First-principles data

We ran r2SCAN on tetragonal PdRh<sub>4</sub>Y<sub>5</sub> in P4/mmm, tetragonal and found that its elastic constant (C11) is 151 GPa, its elastic constant (C12) is 92.3 GPa, its elastic constant (C13) is 93.0 GPa, its elastic constant (C33) is 148 GPa, its elastic constant (C44) is 36.9 GPa and its elastic constant (C66) is 33.4 GPa.
When tetragonal Ir<sub>3</sub>Zr<sub>2</sub>Ca in P4/mmm, tetragonal is calculated with r2SCAN, the elastic constant (C11) is 157 GPa, the elastic constant (C12) is 126 GPa, the elastic constant (C13) is 108 GPa, the elastic constant (C33) is 190 GPa, the elastic constant (C44) is 54.6 GPa and the elastic constant (C66) is 66.2 GPa.
We ran r2SCAN+U on cubic FeF<sub>3</sub> in Fd-3m, cubic and found that its elastic constant (C11) is 99.1 GPa, its elastic constant (C12) is 38.8 GPa and its elastic constant (C44) is 45.2 GPa.
We ran r2SCAN on triclinic La<sub>3</sub>BO<sub>3</sub>S<sub>3</sub> in P-1, triclinic and found that its elastic constant (C44) is 39.1 GPa, its elastic constant (C55) is 42.7 GPa, its elastic constant (C66) is 38.4 GPa, its elastic constant (C14) is -3.5 GPa, its elastic constant (C15) is 10.0 GPa and its elastic constant (C16) is 2.1 GPa.